Calculated properties

rev-vdW-DF2 predicts that Se interstitial inside the layer of free-standing monolayer 2H-MoSe2 (remark: the same atoms are lower as another defect; not checked against measurements) has a binding energy of the free neutral atom to the sheet (positive if bound) of -2.47 eV. r2SCAN+rVV10 predicts that Fe interstitial inside the layer of free-standing monolayer 2H-WSe2 (remark: the same atoms are lower as another defect; not checked against measurements) has a binding energy of the free neutral atom to the sheet (positive if bound) of 1.08 eV. r2SCAN+rVV10 predicts that F_ad on free-standing ML 2H-WS2 (remark: not checked against measurements) has a binding energy of the free neutral atom to the sheet (positive if bound) of 1.32 eV. r2SCAN+rVV10 predicts that C_ad on free-standing ML 2H-MoTe2 (remark: the same atoms are lower as another defect; not checked against measurements) has a binding energy of the free neutral atom to the sheet (positive if bound) of 2.98 eV. DFT-HSE06 gives F adsorbed on a freestanding phosphorene monolayer (remark: not checked against measurements) a binding energy of the free neutral atom to the sheet (positive if bound) of 2.65 eV. DFT-HSE06 gives O interstitial inside the layer of free-standing monolayer 2H-MoS2 (remark: the same atoms are lower as another defect; not checked against measurements) a binding energy of the free neutral atom to the sheet (positive if bound) of 1.06 eV. rev-vdW-DF2 gives Co interstitial inside the layer of free-standing monolayer 1T-SnS2 (remark: the same atoms are lower as another defect; not checked against measurements) a binding energy of the free neutral atom to the sheet (positive if bound) of 3.78 eV. r2SCAN+rVV10 predicts that an adatom of H on the Se face on free-standing monolayer WSSe (Janus 2H) (remark: the same atoms are lower as another defect; not checked against measurements) has a binding energy of the free neutral atom to the sheet (positive if bound) of 0.34 eV.